1. gamma-InSe (space group R3m), Sn on Se's site, on the 3a site with 3 In neighbours at a mean 2.65 Å: r2SCAN+rVV10 distance from the Sn atom to its nearest neighbour, Se (charge +2) 2.83 Å, displacement of the Sn atom from the lattice site (charge +2) 2.62 Å
2. MgZnSe2 (space group P-4m2), Sn on Zn's site, an ordered alloy: DD-RSH-CAM distance from the Sn atom to its nearest neighbour, Se (charge +2) 2.54 Å, displacement of the Sn atom from the lattice site (charge +2) 0.01 Å, distance from the Sn atom to its nearest neighbour, Se (charge +1) 2.68 Å, displacement of the Sn atom from the lattice site (charge +1) 0.01 Å, distance from the Sn atom to its nearest neighbour, Se (charge 0) 2.82 Å, displacement of the Sn atom from the lattice site (charge 0) 0.03 Å